- *RhCl$_2$ → *RhCl + *Cl over Rh(211): harmonic transition-state theory on RPBE//rev-vdW-DF2 log10 of the forward rate constant in s⁻¹ (200 °C) 11.3, log10 of the forward rate constant in s⁻¹ (300 °C) 11.5, log10 of the forward rate constant in s⁻¹ (400 °C) 11.6, log10 of the backward rate constant in s⁻¹ (300 °C, per site at unit coverages) 7.1
- transfer of CH$_2$CCH$_2$ from adsorbed Ru(CH$_2$CCH$_2$) to the Ru(0001) surface, leaving a Ru adatom: harmonic transition-state theory on RPBE//rev-vdW-DF2 log10 of the forward rate constant in s⁻¹ (200 °C) 10.7, log10 of the forward rate constant in s⁻¹ (300 °C) 11.2, log10 of the forward rate constant in s⁻¹ (400 °C) 11.5, log10 of the backward rate constant in s⁻¹ (300 °C, per site at unit coverages) 10.1